Simulation summary

transition-state theory on r2SCAN+rVV10 predicts that tris(tert-butoxy)(hydroxy)silane adsorbed on a full inhibitor layer of aniline (bound by aniline → C6H6N* + ½ H2; 2.7 per nm²), less one molecule per cell, on bare tungsten(110) (A = 1.48 nm², P = 10 Pa) (remark: not checked against measurements; with estimated vibrations) has a log10 θ_mol,eq (fractional, non-reactive) at 250 °C of -1.5. transition-state theory on optB88-vdW//r2SCAN+rVV10 gives methoxo(methyl)bis(methylcyclopentadienyl)hafnium adsorbed on SiO2(101) in the α-cristobalite phase functionalized with Si-H groups at 4.9 nm⁻² (A = 1.63 nm², P = 10 Pa) (remark: not checked against measurements) a log10 θ_mol,eq (fractional, non-reactive) at 250 °C of -7.1. transition-state theory on r2SCAN+rVV10 gives WCl5 adsorbed on bare molybdenum(110) (A = 1.12 nm², P = 10 Pa) a log10 θ_mol,eq (fractional, non-reactive) at 250 °C of 0.0. transition-state theory on rev-vdW-DF2//r2SCAN+rVV10 predicts that MoCl5 adsorbed on a full inhibitor layer of octylphosphonic acid (bound by OctPO3H2 → OctPO3H2*; 4.5 per nm²) on a-Al2O3 slab with 7.2 surface OH per nm² (A = 1.11 nm², P = 10 Pa) (remark: not checked against measurements; one patch of a glass that a learned potential made; the reference layer relaxed to a lower form; the slab has a lower form; with estimated vibrations) has a log10 θ_mol,eq (fractional, non-reactive) at 400 °C of -10.8. transition-state theory on rev-vdW-DF2//r2SCAN+rVV10 gives tetrakis(ethylmethylamido)hafnium adsorbed on a-HfO2 slab with 6.7 surface OH per nm² (A = 1.19 nm², P = 10 Pa) (remark: not checked against measurements; crowded by its periodic images; includes a rearrangement of the surface; one patch of a glass that a learned potential made) a log10 θ_mol,eq (fractional, non-reactive) at 250 °C of -3.0. transition-state theory on rev-vdW-DF2//r2SCAN+rVV10 gives H2 adsorbed on amorphous MoO3 with 4.1 OH per nm² (a model of molybdenum's native oxide), carrying the product of O-H* + Ru(acac)3 → O-Ru(acac)2* + Hacac (A = 1.46 nm², P = 10 Pa) (remark: not checked against measurements; one patch of a glass that a learned potential made; the precursor's own reaction is doubtful) a log10 θ_mol,eq (fractional, non-reactive) at 250 °C of -7.3. transition-state theory on optB88-vdW//r2SCAN+rVV10 gives bis(cyclopentadienyl)dimethylhafnium adsorbed on a full inhibitor layer of butanal (bound by butanal → C4H7O* + ½ H2; 3.8 per nm²) on bare Ru(0001) (1.57 nm² cell, gas at 10 Pa) (remark: not checked against measurements; with estimated vibrations) a log10 θ_mol,eq (fractional, non-reactive) at 250 °C of -6.5. transition-state theory on optB88-vdW//r2SCAN+rVV10 gives H2 adsorbed on wurtzite CoO(0001) with 5.7 bridging OH per nm² (a model of cobalt's native oxide), carrying the product of O-H* + Mo(NtBu)2(NMe2)2 → O-Mo(NtBu)2(NMe2)* + HNMe2 (1.40 nm² cell, gas at 10 Pa) (remark: not checked against measurements; the reference surface relaxed to a lower form; this method nearly closes the oxide's gap) a log10 θ_mol,eq (fractional, non-reactive) at 250 °C of -7.1.